Simulation summary

formula	case	theory	remark	energy referenced to the polar Pca21 structure [meV per formula unit]
P42/nmc-phase Hf0.5Zr0.5O2 whose cation sites are 6.25% Ho and whose O sites are 1.56% vacant, the vacancies compensating the dopant	stress-free, Hf15Zr15Ho2O63 SQS supercell, one configuration	HSE06 on r2SCAN+rVV10 geometries	the same calculation in r2SCAN+rVV10 missed its lab check	22.7
monoclinic ZrO2 (space group P21/c) in which aluminum substitutes for 6.25% of the cations, filling one by one consecutive cation layers normal to b of the polar phase, and 1.56% of the oxygen sites are left empty to compensate	Zr30Al2O63 supercell, zero stress	DFT-PBEsol	not checked against measurements	-48.3
Al/P co-doped tetragonal Hf0.5Zr0.5O2 (P42/nmc) with 6.25% Al and 6.25% P on the cation sites	stress-free, Hf14Zr14Al2P2O64 SQS supercell, one configuration	HSE06 on r2SCAN+rVV10 geometries	the same calculation in r2SCAN+rVV10 missed its lab check; the tetragonal cell is distorted, and is tetragonal only on average	-98.0
antipolar orthorhombic (Pbca) Hf0.25Zr0.75O2 with Ba on 6.25% of the cation sites and compensating vacancies on 3.12% of the O sites	stress-free, one quasi-random Zr23Hf7Ba2O62 cell	r2SCAN+rVV10	not checked against measurements	-23.8
monoclinic (P21/c) HfO2 with Sr on 6.25% of the cation sites and W on 6.25% of the cation sites	stress-free, one quasi-random Hf28Sr2W2O64 cell	DFT (LDA)	not checked against measurements	-29.5
(Si, Sn):HfO2, antipolar orthorhombic Pbca, Si/(all cations) = 6.25%, Sn/(all cations) = 6.25%	stress-free, Hf28Si2Sn2O64 SQS supercell, one configuration	DFT-r2SCAN	not checked against measurements; the polar phase is strongly distorted	34.0
Ca/Nb co-doped tetragonal ZrO2 (P42/nmc) with 3.12% Ca and 6.25% Nb on the cation sites	stress-free, Zr29Nb2CaO64 SQS supercell, one configuration	HSE06 on r2SCAN+rVV10 geometries	the same calculation in r2SCAN+rVV10 missed its lab check	19.6
non-polar orthorhombic Hf0.75Zr0.25O2 (space group Pbcn) doped with 3.12 cat.% Ca and charge-balanced by oxygen vacancies on 1.56% of oxygen sites	stress-free, Hf23Zr8CaO63 SQS supercell, one configuration	DFT-r2SCAN	not checked against measurements	54.9
Hf0.5Zr0.5O2:Y,F (P21/c monoclinic) with 12.5% cation-site Y and 6.25% anion-site F	stress-free, Hf14Zr14Y4O60F4 SQS supercell, one configuration	r2SCAN+rVV10	not checked against measurements	-29.2
(Ca,Nb)-codoped HfO2 in the non-polar Pbcn phase, with Ca on 3.12% and Nb on 6.25% of cation sites	stress-free, Hf29Nb2CaO64 SQS supercell, one configuration	DFT-PBEsol	not checked against measurements	60.1
Al,Y-codoped m-HfO2 (P21/c), 3.12% Al and 3.12% Y per cation site, compensating V_O on 1.56% of O sites	stress-free, Hf30AlYO63 SQS supercell, one configuration	DFT-PBEsol	not checked against measurements	-57.9
tetragonal (P42/nmc) ZrO2 doped with Mg on 3.12% of the cation sites, with compensating vacancies on 1.56% and uncompensated vacancies on 3.12% of the O sites	stress-free, Zr31MgO61 SQS supercell, one configuration	HSE06 on r2SCAN+rVV10 geometries	the same calculation in r2SCAN+rVV10 missed its lab check	15.5